Calculated properties

With HSE06, we obtain for NbBO4 (space group I41/amd) a magnetic moment of 0.0 μB/atom. With PBE, we obtain for orthorhombic Fe1 Ti1 (space group Cmmm) a calculated band gap of 0.0 eV. In experiments on Fe1 Ti1 (CsCl type, Pm-3m), the band gap is 0 eV (a metal, no gap). With r2SCAN, we obtain for triclinic As3 Co2 Fe2 S5 (space group P1) a formation energy of -0.4 eV/atom. Calculations on rhombohedral Ba1 O6 Sr2 Te1 (space group R3) with HSEsol yield a volume of 15 Å³/atom.